Calculated properties

We ran PBEsol on a 6-atom Co nucleus on low-cristobalite SiO₂(101) covered with 4.9 Si-CH₃ moieties per nm² (most favorable adsorption geometry found, cluster unreacted with the surface) (remark: the same calculation in r2SCAN+rVV10 missed its lab check; may include a change of the surface itself; rests on an intact structure that is metastable against reacting with the surface) and found that its dissociation energy for loss of one atom as an isolated adatom is 4.54 eV.
We ran r2SCAN+rVV10 on Ti_4 on clean Si(100)-p(2×2) with buckled dimers (most favorable adsorption geometry found, cluster unreacted with the surface) (remark: this method missed its lab check; may include a change of the surface itself; an atom lies within the surface; a much lower form may have been missed; rests on an intact structure that is metastable against reacting with the surface; the flat form isn't level) and found that its dissociation energy for loss of one atom as an isolated adatom is 0.42 eV and its reaction energy for dissociation into adsorbed fragments of 2 and 2 atoms is 1.14 eV.
When Au6 cluster adsorbed on monolayer WSe₂ (most favorable adsorption geometry found, cluster unreacted with the surface) is calculated with r2SCAN+rVV10 (remark: this method missed its lab check; the program warned about an electronic state), the dissociation energy for loss of one atom as an isolated adatom is 2.46 eV.
When a supported Al_5 cluster on the θ-TaN(0001) surface with a complete NH layer in the next N positions (most favorable adsorption geometry found, cluster unreacted with the surface) is calculated with PBEsol (remark: the same calculation in r2SCAN+rVV10 missed its lab check; rests on an intact structure that is metastable against reacting with the surface; an idealized termination), the dissociation energy for loss of one atom as an isolated adatom is -0.36 eV.
When Ta_5 cluster on TiN(111) with O at 100% of the next-layer N sites (most favorable adsorption geometry found, cluster unreacted with the surface) is calculated with PBEsol (remark: the same calculation in r2SCAN+rVV10 missed its lab check; a much lower form may have been missed; a larger cell may hold a lower, longer shape; rests on an intact structure that is metastable against reacting with the surface; a cluster reacted with the surface in this method; an idealized termination; the flat form isn't level), the dissociation energy for loss of one atom as an isolated adatom is 0.47 eV.
When silver cluster (n = 3) on a bare ZrN(100) substrate (most favorable adsorption geometry found, cluster unreacted with the surface) is calculated with PBEsol (remark: the same calculation in r2SCAN+rVV10 missed its lab check; the program warned about an electronic state), the dissociation energy for loss of one atom as an isolated adatom is 0.44 eV.
We ran RPBE on iridium cluster (n = 6) on a bare TiC(100) substrate (most favorable adsorption geometry found, cluster unreacted with the surface) (remark: the same calculation in r2SCAN+rVV10 missed its lab check; a larger cell may hold a lower, longer shape; rests on an intact structure that is metastable against reacting with the surface) and found that its dissociation energy for loss of one atom as an isolated adatom is 1.93 eV.
When a 3-atom Mn cluster on monolayer WS2 (lowest form found, unreacted with the surface) is calculated with r2SCAN+rVV10 (remark: this method missed its lab check; rests on an intact structure that is metastable against reacting with the surface), the dissociation energy for loss of one atom as an isolated adatom is 1.42 eV.